{"formula": "Ba2SiO4", "sg": "P21/m", "case": "(010) surface, 8.5 Å film", "xc": "HSE06", "mean nearest-neighbor separation [Å]": 1.909, "separation of the film's two opposite outermost atomic planes [Å]": 7.957, "min. internuclear distance [Å]": 1.616}
{"formula": "Y4ScSb5", "case": "(100) thin film, parent-cubic {310} orientation, thickness of about 14 Å, with replacement of the outermost yttrium by dysprosium", "xc": "PBEsol", "mean nearest-neighbor separation [Å]": 2.952, "vertical distance between the top and bottom atoms [Å]": 13.74, "substituent–host nearest-neighbor distance in the film [Å]": 2.973}
{"formula": "Ti2Rh3(0 0 1) surface", "sg": "I4/mmm, tetragonal", "case": "14.9 Å slab", "xc": "r2SCAN", "mean nearest-neighbor separation [Å]": 2.549, "separation of the film's two opposite outermost atomic planes [Å]": 13.15, "min. internuclear distance [Å]": 2.500}
{"formula": "TaAu4(1 1 0) surface", "sg": "I4/mmm, tetragonal", "case": "4.1 Å slab", "xc": "r2SCAN", "mean nearest-neighbor separation [Å]": 2.816, "separation of the film's two opposite outermost atomic planes [Å]": 2.200, "min. internuclear distance [Å]": 2.739}
{"formula": "Ir3PtGa4(1 1 0) surface", "sg": "P4/mmm, tetragonal", "case": "8.2 Å slab", "xc": "r2SCAN", "mean nearest-neighbor separation [Å]": 2.566, "separation of the film's two opposite outermost atomic planes [Å]": 6.880, "min. internuclear distance [Å]": 2.475}
{"formula": "Pb4SSe2Te", "sg": "P4/mmm", "case": "(110) surface, 6.2 Å film", "xc": "HSE06", "mean nearest-neighbor separation [Å]": 2.816, "separation of the film's two opposite outermost atomic planes [Å]": 3.390, "min. internuclear distance [Å]": 2.644}
{"formula": "Ru2Co5(10-11) surface", "sg": "R-3m, rhombohedral", "case": "11.0 Å slab", "xc": "r2SCAN", "mean nearest-neighbor separation [Å]": 2.457, "separation of the film's two opposite outermost atomic planes [Å]": 10.41, "min. internuclear distance [Å]": 2.395}
{"formula": "Pd5Sn", "sg": "R32", "case": "(10-10) surface, 4.2 Å film", "xc": "r2SCAN", "mean nearest-neighbor separation [Å]": 2.675, "separation of the film's two opposite outermost atomic planes [Å]": 2.683, "min. internuclear distance [Å]": 2.600}
{"formula": "ZrNbRuC(11-20) surface", "sg": "P-6m2, hexagonal", "case": "4.7 Å slab", "xc": "r2SCAN", "mean nearest-neighbor separation [Å]": 2.252, "separation of the film's two opposite outermost atomic planes [Å]": 3.179, "min. internuclear distance [Å]": 2.068}
{"formula": "La3CuO6", "case": "(110) thin film, film thickness ~10 Å, plane indexed on the ordered lattice, S replacing the outermost O atoms", "xc": "PBEsol", "mean nearest-neighbor separation [Å]": 2.098, "vertical distance between the top and bottom atoms [Å]": 9.671, "substituent–host nearest-neighbor distance in the film [Å]": 2.181}
{"formula": "TaAlSi", "case": "(0001) thin film, ≈11 Å thick, Al → Ge substitution at the outermost Al sites", "xc": "PBEsol", "mean nearest-neighbor separation [Å]": 2.617, "vertical distance between the top and bottom atoms [Å]": 9.215, "substituent–host nearest-neighbor distance in the film [Å]": 2.718}
{"formula": "Fe2CoAl(1 1 0) surface", "sg": "F-43m, cubic", "case": "6.0 Å slab", "xc": "PBEsol", "mean nearest-neighbor separation [Å]": 2.401, "separation of the film's two opposite outermost atomic planes [Å]": 4.278, "min. internuclear distance [Å]": 2.373}
{"formula": "Sr2CoReO6(0 1 0) surface", "sg": "P21/c, monoclinic", "case": "5.5 Å slab", "xc": "r2SCAN", "remark": "not the ground state", "mean nearest-neighbor separation [Å]": 1.915, "separation of the film's two opposite outermost atomic planes [Å]": 5.723, "min. internuclear distance [Å]": 1.714}
{"formula": "YNi2Zn4(0 0 1) surface", "sg": "P42/mnm, tetragonal", "case": "6.0 Å slab", "xc": "r2SCAN", "mean nearest-neighbor separation [Å]": 2.486, "separation of the film's two opposite outermost atomic planes [Å]": 3.991, "min. internuclear distance [Å]": 2.427}
{"formula": "GaAl3P3As", "sg": "P3m1", "case": "(11-20) surface, 9.7 Å film", "xc": "HSE06", "mean nearest-neighbor separation [Å]": 2.349, "separation of the film's two opposite outermost atomic planes [Å]": 8.445, "min. internuclear distance [Å]": 2.291}
{"formula": "NbCoNiAl(1 1 0) surface", "sg": "F-43m, cubic", "case": "8.3 Å slab", "xc": "r2SCAN", "mean nearest-neighbor separation [Å]": 2.492, "separation of the film's two opposite outermost atomic planes [Å]": 6.408, "min. internuclear distance [Å]": 2.417}
{"formula": "Sr5Sn2(0 0 1) surface", "sg": "C2/c, monoclinic", "case": "12.6 Å slab", "xc": "r2SCAN", "mean nearest-neighbor separation [Å]": 3.354, "separation of the film's two opposite outermost atomic planes [Å]": 11.36, "min. internuclear distance [Å]": 3.206}
{"formula": "Cd2ZnSe3", "sg": "P3m1", "case": "(11-20) surface, 6.3 Å film", "xc": "HSE06", "mean nearest-neighbor separation [Å]": 2.515, "separation of the film's two opposite outermost atomic planes [Å]": 4.679, "min. internuclear distance [Å]": 2.395}
{"formula": "Cs2HgSnTe4(1 0 0) surface", "sg": "I-42m, tetragonal", "case": "9.0 Å slab", "xc": "HSE06", "mean nearest-neighbor separation [Å]": 3.038, "separation of the film's two opposite outermost atomic planes [Å]": 7.689, "min. internuclear distance [Å]": 2.760}
{"formula": "Mn2AlSi(1 1 0) surface", "sg": "P4/mmm, tetragonal", "case": "4.1 Å slab", "xc": "r2SCAN", "mean nearest-neighbor separation [Å]": 2.490, "separation of the film's two opposite outermost atomic planes [Å]": 2.808, "min. internuclear distance [Å]": 2.476}
{"formula": "Ti5MoZn4(1 1 0) surface", "sg": "P4/mmm, tetragonal", "case": "4.5 Å slab", "xc": "r2SCAN", "mean nearest-neighbor separation [Å]": 2.612, "separation of the film's two opposite outermost atomic planes [Å]": 3.094, "min. internuclear distance [Å]": 2.527}
{"formula": "Ta4In", "sg": "C2/m", "case": "(100) surface, 13.5 Å film", "xc": "r2SCAN", "mean nearest-neighbor separation [Å]": 2.833, "separation of the film's two opposite outermost atomic planes [Å]": 11.73, "min. internuclear distance [Å]": 2.788}
{"formula": "HfPt8(1 0 0) surface", "sg": "I4/mmm, tetragonal", "case": "12.6 Å slab", "xc": "r2SCAN", "mean nearest-neighbor separation [Å]": 2.741, "separation of the film's two opposite outermost atomic planes [Å]": 11.12, "min. internuclear distance [Å]": 2.721}
{"formula": "Sr3In2P4(0 0 1) surface", "sg": "Pnnm, orthorhombic", "case": "4.3 Å slab", "xc": "HSE06", "mean nearest-neighbor separation [Å]": 2.641, "separation of the film's two opposite outermost atomic planes [Å]": 2.276, "min. internuclear distance [Å]": 2.479}
{"formula": "NaCd4P3(11-20) surface", "sg": "R-3m, rhombohedral", "case": "4.3 Å slab", "xc": "r2SCAN", "mean nearest-neighbor separation [Å]": 2.564, "separation of the film's two opposite outermost atomic planes [Å]": 4.980, "min. internuclear distance [Å]": 2.468}
{"formula": "Ta2NbMo5(1 0 0) surface", "sg": "I4/mmm, tetragonal", "case": "6.7 Å slab", "xc": "r2SCAN", "mean nearest-neighbor separation [Å]": 2.714, "separation of the film's two opposite outermost atomic planes [Å]": 4.472, "min. internuclear distance [Å]": 2.661}
{"formula": "MgRuNiGa(1 1 0) surface", "sg": "F-43m, cubic", "case": "8.4 Å slab", "xc": "r2SCAN", "mean nearest-neighbor separation [Å]": 2.533, "separation of the film's two opposite outermost atomic planes [Å]": 7.101, "min. internuclear distance [Å]": 2.470}
{"formula": "Au3Ag2CuIn2(0 1 0) surface", "sg": "Cm, monoclinic", "case": "7.5 Å slab", "xc": "PBEsol", "mean nearest-neighbor separation [Å]": 2.675, "separation of the film's two opposite outermost atomic planes [Å]": 7.098, "min. internuclear distance [Å]": 2.503}
{"formula": "monoclinic V6C5(1 1 0) surface", "sg": "C2/m, monoclinic", "case": "8.4 Å slab", "xc": "r2SCAN", "mean nearest-neighbor separation [Å]": 1.928, "separation of the film's two opposite outermost atomic planes [Å]": 7.383, "min. internuclear distance [Å]": 1.882}
{"formula": "Sc3Ir2Zn(1 1 0) surface", "sg": "P4/mmm, tetragonal", "case": "9.0 Å slab", "xc": "r2SCAN", "mean nearest-neighbor separation [Å]": 2.710, "separation of the film's two opposite outermost atomic planes [Å]": 7.040, "min. internuclear distance [Å]": 2.619}
{"formula": "YCuSTe(0 1 0) surface", "sg": "P21/c, monoclinic", "case": "7.4 Å slab", "xc": "HSE06", "mean nearest-neighbor separation [Å]": 2.421, "separation of the film's two opposite outermost atomic planes [Å]": 6.959, "min. internuclear distance [Å]": 2.262}
{"formula": "NbRu3(0001) surface", "sg": "P63/mmc, hexagonal", "case": "6.5 Å slab", "xc": "r2SCAN", "mean nearest-neighbor separation [Å]": 2.628, "separation of the film's two opposite outermost atomic planes [Å]": 4.243, "min. internuclear distance [Å]": 2.590}